Calculated properties

| Crystal | System | Functional | Remark | Oxygen-17 quadrupolar coupling C_Q [MHz] |
|---|---|---|---|---|
| amorphous InGaZnO4 (cooled at 270 K/ps) | O atom (bonded to 1 Ga and 2 Zn; 2.02 Å from the defect) at interstitial H (charge +1; as a hydroxyl; nearest metals Zn at 2.6 Å, Ga at 2.7 Å, In at 2.7 Å, Zn at 2.7 Å and Zn at 2.8 Å) | HSE06 on r2SCAN geometries | such values missed their lab check; a learned potential made the glass | 4.71 |